Ga2 Se1 Te2 (space group Cc) was studied in GLLB-SC, where its orientationally averaged effective hole mass (harmonic average) equals 0.400 m_e.
Within PBEsol, a S substitutional on O (site 3 of 4) in Ag2 As1 Cu1 O4 (space group P1) (1/16 substitution) is found to have a computed HOMO-LUMO gap of 0.025 eV.
Within HISS, a nanosheet of Hf2 S8 Sn1 Ti1 (space group C2/m) (number of layers: 2) is found to have a computed band gap of 1.79 eV.
the Co3 Rh1 (311) surface (space group Pm-3m) (6.5 Å thick) was studied in BLYP (remark: doubtful: it includes the strain energy of another functional's geometry), where its surface energy σ equals 1.55 J/m².